[PBE] LiCaAs in P63/mmc: formation enthalpy = -1.04 eV/atom
[PBE] TlAlTe2 in I4/mcm: formation enthalpy = -0.46 eV/atom
[PBE] KBi2OF5 in Cccm: formation enthalpy = -2.30 eV/atom
[r2SCAN] Ac2CuTcO6 in P-1: formation enthalpy = -2.56 eV/atom
[r2SCAN] BiReO4 in Cmcm: formation enthalpy = -1.58 eV/atom
[r2SCAN+U] Cr3V2O10 in P21: formation enthalpy = -2.28 eV/atom
[r2SCAN] LiVO2 in P63/mmc: formation enthalpy = -2.58 eV/atom
[r2SCAN] Sc2Al in I4/mmm: formation enthalpy = -0.32 eV/atom
[r2SCAN+U] BaFeAlO4 in Pm: formation enthalpy = -2.76 eV/atom
[r2SCAN] Cu2TiTe3 in Imm2: formation enthalpy = -0.33 eV/atom
[r2SCAN+U] NiMnF4 in P2/c: formation enthalpy = -2.63 eV/atom
[r2SCAN+rVV10] Pb2Mg5Se7 in C2/m: formation enthalpy = -1.20 eV/atom
[r2SCAN] RaMn2Bi2 in P-3m1: formation enthalpy = -0.44 eV/atom
[r2SCAN] Bi3CoOs3O13 in Cm: formation enthalpy = -1.19 eV/atom
[PBE] LuScPdPt in F-43m: formation enthalpy = -1.07 eV/atom
[r2SCAN+rVV10] LiCuF4 in P21/c: formation enthalpy = -2.17 eV/atom